Computed values

## ilmenite-type MgSnO3 in R-3, (0001) surface, 18.8 Å film
HSE06@PBE results
conduction band minimum below the vacuum level: 2.91 eV

## (11-20)-oriented wurtzite GaSb surface in No. 186, 10.8 Å thin film
hybrid DFT (HSE06) results
conduction band minimum below the vacuum level: 3.67 eV
experimental value: GaSb (zincblende, F-43m): electron affinity = 4.03 eV (300 K)

## Janus SnSSe, 2D sheet, 2L
DFT (LDA) results
remark: doubtful
conduction band minimum below the vacuum level: 5.28 eV

## (0001)-oriented alpha-quartz SiO2 surface in No. 152, 5.5 Å thin film
HSE06@PBE results
conduction band minimum below the vacuum level: 4.48 eV
experimental value: SiO2 (amorphous): electron affinity = 0.9 eV (300 K, approximate)

## (010)-oriented K2PbSiTe4 surface in No. 12, 4.2 Å thin film
WC results
conduction band minimum below the vacuum level: 2.85 eV

## (111)-oriented vacancy-ordered double perovskite Rb2SnBr6 surface in No. 225, 12.3 Å thin film
PW91 results
conduction band minimum below the vacuum level: 4.80 eV

## ZrSe3 in No. 11, 2D sheet, 1-layer-thick film
r2SCAN+rVV10 results
conduction band minimum below the vacuum level: 4.78 eV

## (010)-oriented MgV2O6 surface in No. 12, 6.9 Å thin film
DFT-PBEsol results
conduction band minimum below the vacuum level: 4.84 eV

## KNaH2 in P4/mmm, (110) surface, 15.4 Å film
rSCAN results
conduction band minimum below the vacuum level: 0.79 eV

## ordered GaTe0.125Se0.375S0.5, 2D sheet
hybrid DFT (HSE06) results
remark: doubtful
conduction band minimum below the vacuum level: 3.48 eV

## (110)-oriented YScInN3 surface in No. 107, 7.0 Å thin film
DFT-PBEsol results
conduction band minimum below the vacuum level: 2.85 eV

## (110)-oriented ordered PbSn2Se1.5Te1.5 surface in No. 10, 7.6 Å thin film
DFT-PBE results
conduction band minimum below the vacuum level: 4.36 eV